Calculated properties

compound, system, theory, remark, shortest pseudocubic lattice parameter [Å], median of the three pseudocubic lattice parameters [Å], longest cell edge in the pseudocubic setting [Å]
tetragonal (P42/nmc) HfO2 with Si on 9.38% of the cation sites, "stress-free, one quasi-random Hf29Si3O64 cell", LDA, "not checked against measurements; the tetragonal cell is distorted, and is tetragonal only on average", 4.969, 4.979, 5.146
P21/c Hf0.5Zr0.5O2 co-doped with 12.5% V on the cation sublattice and 6.25% N on the anion sublattice, "cell and ions relaxed to zero stress, single Hf14Zr14V4O60N4 SQS cell", r²SCAN, not checked against measurements, 5.112, 5.139, 5.352
"P42/nmc-phase ZrO2 with 6.25% Y cation substitution, charge-compensated by vacancies on 1.56% of O sites, plus uncompensated vacancies on another 1.56% of O sites", "cell and ions relaxed to zero stress, single Zr30Y2O62 SQS cell", r²SCAN+rVV10, not checked against measurements, 5.093, 5.103, 5.177
Mn-doped monoclinic ZrO2 (P21/c) with Mn on 3.12% of cation sites and charge-compensating vacancies on 1.56% of O sites, "cell and ions relaxed to zero stress, single Zr31MnO63 SQS cell", r²SCAN+rVV10, not checked against measurements, 5.139, 5.214, 5.306
La-doped tetragonal (P42/nmc) HfO2 with La on 12.5% of cation sites and compensating vacancies on 3.12% of O sites, "epitaxially strained to the (001) plane of the polar phase at -2% biaxial strain, in its own lowest-energy orientation, single Hf28La4O62 SQS", LDA, "not checked against measurements; the tetragonal cell is distorted, and is tetragonal only on average", 4.948, 5.107, 5.185
"Sr-Mo co-doped m-ZrO2 (P21/c), 6.25 cat% Sr and 6.25 cat% Mo", "cell and ions relaxed to zero stress, single Zr28Sr2Mo2O64 SQS cell", r²SCAN+rVV10, not checked against measurements, 5.145, 5.261, 5.287
tetragonal (P42/nmc) ZrO2 with Ni on 9.38% of the cation sites and compensating vacancies on 4.69% of the O sites, "stress-free, one quasi-random Zr29Ni3O61 cell", HSE06, "not checked against measurements; the tetragonal cell is distorted, and is tetragonal only on average", 5.069, 5.103, 5.115
antipolar orthorhombic (Pbca) Hf0.5Zr0.5O2 with Sc on 6.25% of the cation sites and compensating vacancies on 1.56% of the O sites, "clamped to the polar phase's (111) plane at +3% biaxial strain, in its own lowest orientation, one quasi-random Hf15Zr15Sc2O63 cell", r²SCAN, not checked against measurements, 5.101, 5.155, 5.299
polar orthorhombic (Pca21) HfO2 with Al on 6.25% of the cation sites and compensating vacancies on 1.56% of the O sites, "clamped to the polar phase's (001) plane at +1% biaxial strain, in its own lowest orientation, one quasi-random Hf30Al2O63 cell", r²SCAN+rVV10, not checked against measurements, 4.976, 5.048, 5.275
Al-doped monoclinic HfO2 (P21/c) with Al on 12.5% of cation sites and charge-compensating vacancies on 3.12% of O sites, "epitaxially strained to the (111) plane of the polar phase at +2% biaxial strain, in its own lowest-energy orientation, single Hf28Al4O62 SQS", GGA-PBEsol, not checked against measurements; the monoclinic phase is strongly distorted, 5.051, 5.135, 5.433
"vacancy-compensated Yb-doped ZrO2 in the antipolar Pbca structure, 6.25% Yb on cation sites, 1.56% V_O on O sites", "cell and ions relaxed to zero stress, single Zr30Yb2O63 SQS cell", r²SCAN, not checked against measurements, 5.058, 5.122, 5.277
monoclinic (P21/c) HfO2 with V on 12.5% of the cation sites and compensating vacancies on 3.12% of the cation sites, "stress-free, one quasi-random Hf27V4O64 cell", HSE06, not checked against measurements, 5.087, 5.115, 5.341
tetragonal (P42/nmc) Hf0.5Zr0.5O2 with Y on 6.25% of the cation sites and compensating vacancies on 1.56% of the O sites, "stress-free, one quasi-random Hf15Zr15Y2O63 cell", HSE06, not checked against measurements, 5.083, 5.090, 5.173
monoclinic (P21/c) ZrO2 with Ce on 6.25% of the cation sites, "stress-free, one quasi-random Zr30Ce2O64 cell", r²SCAN+rVV10, -, 5.156, 5.253, 5.312
tetragonal (P42/nmc) HfO2 with Ga on 12.5% of the cation sites and Ta on 12.5% of the cation sites, "stress-free, one quasi-random Hf24Ga4Ta4O64 cell", LDA, "not checked against measurements; the tetragonal cell is distorted, and is tetragonal only on average", 4.963, 4.989, 5.143
"titanium-doped tetragonal-phase Hf0.5Zr0.5O2 (P42/nmc), doping level 6.25% of cation sites", "epitaxially strained to the (111) plane of the polar phase at -3% biaxial strain, in its own lowest-energy orientation, single Hf15Zr15Ti2O64 SQS", GGA-PBEsol, "not checked against measurements; the tetragonal cell is distorted, and is tetragonal only on average", 5.094, 5.100, 5.246